When rhombohedral Sn2AsSe (R-3m, No. 166) is calculated with HISS, the density of states N(E) averaged over approximately EF ± 0.2 eV is 0.426 states/eV per atom and the ⟨vF⟩ is 7.761 10⁵ m/s.

We ran MACE-MPA-0 (machine-learned potential) on ZrTiGe (P-62m) and found that its lowest zone-center optical phonon frequency (negative if imaginary) is 120.0 1/cm.

We ran HSE06+D3(BJ) on ZrTi2SnS8 (P2/m) (+1.5% biaxial strain in the (001) plane) and found that its theoretical minimum direct energy gap is 1.195 eV.

We ran PBEsol on trigonal CdHg2STe2 (P3m1, No. 156) (remark: without LO-TO splitting) and found that its maximum zone-center phonon frequency (no LO-TO splitting) is 238 1/cm.

We ran TASK on trigonal HgZn7S4Se4 (P3m1, No. 156) and found that its theoretical band gap is 1.52 eV.

We ran PBEsol on orthorhombic CdBe2S2Se (Imm2, No. 44) (-1.6% uniaxial strain along [100]) and found that its volume per atom is 17.7 A^3/atom.

When HfTe (Pnma) is calculated with r2SCAN, the density of states N(E) averaged over approximately EF ± 0.4 eV is 0.368 states/eV per atom and the highest Gamma-point phonon wavenumber of the calculated cell is 175.0 1/cm.

We ran r2SCAN on Ba2La2O2Se3 (C2/m) and found that its volume per atom is 28.0 A^3/atom.

When TiNi2 (Fd-3m) is calculated with HISS+SOC, the volume per atom is 12.0 A^3/atom.

We ran r2SCAN on rhombohedral In3GaAlN5 (R3m, No. 160) (+1.5% biaxial strain in the (10-10) plane) and found that its lowest zone-center optical phonon frequency (negative if imaginary) is 58.45 1/cm.

When Li3AlGa2O6 (P-31m) is calculated with HSE06, the theoretical band gap is 6.44 eV.

We ran r2SCAN+D4 on KSr2O6I (R-3) and found that its heat of formation is -1.99 eV/atom.